Fe2O6Ru (space group P4_2/mnm, tetragonal); r2SCAN+U; total magnetic moment per atom: 0.0 μB/atom
PdTaBO6 (space group P-1); r2SCAN; formation enthalpy: -2.1 eV/atom
GeTa2Te6 (space group P-1, triclinic), spin-unpolarized; r2SCAN+rVV10; volumetric mass density: 7.77 g/cc; cohesive energy per atom: 4.28 eV/atom; electronic DOS g(E_F): 0.063 per eV per atom
O6RuTi2 (space group I4_1/amd, tetragonal); r2SCAN; largest local moment: 1.08 Bohr magnetons; magnetization: 0.00 T; magnitude of the spin polarisation of the Fermi-level density of states: 0.00 %
Al3CuMn2 (space group C2/m, monoclinic); r2SCAN; compression modulus: 107 GPa
O5Sr3V (space group Pcca, orthorhombic); r2SCAN+U; formation enthalpy: -3.0 eV/atom
Co3Cu3Se8 (space group R-3m, rhombohedral); r2SCAN; volume: 18 Å³ per atom
W2RhZn (space group Cmme); r2SCAN; volumetric mass density: 15.07 g/cc; energy above the convex hull of competing phases: 56 meV per atom; cohesive energy per atom: 5.90 eV/atom; electronic DOS g(E_F): 0.31 per eV per atom
TiTcO4 (space group I41md), transition: Néel; r2SCAN fit to orders, Monte Carlo; antiferromagnetic ordering temperature T_N by total-energy mapping: 108 K
Ge2Sc3 (space group Pmma, orthorhombic); r2SCAN; volumetric mass density: 4.64 g/cc; energy above the convex hull of competing phases: 76 meV per atom; cohesive energy per atom: 4.82 eV/atom; electronic DOS g(E_F): 0.55 per eV per atom
CTh (space group P3m1, trigonal); r2SCAN; total magnetic moment per atom: 0.0 μB/atom
H4Mn4SnTi5 (space group Cmmm, orthorhombic); r2SCAN; volumetric mass density: 5.65 g/cc; cohesive energy per atom: 3.81 eV/atom; electronic DOS g(E_F): 0.323 per eV per atom
AuCu8Mn4Ni3 (space group P4/mmm, tetragonal); r2SCAN; compression modulus: 148 GPa
AsLaTe (space group Pnma, orthorhombic); r2SCAN+rVV10; volumetric mass density: 6.64 g/cc; energy above the convex hull of competing phases: -58 meV per atom; cohesive energy per atom: 4.79 eV/atom
RhV4 (space group C2/m, monoclinic), (110)-oriented surface; r2SCAN; surface energy per unit area: 2.9 J/m²
CrF5Sc (space group C2/m, monoclinic); r2SCAN+U; calculated VBM–CBM gap: 2.9 eV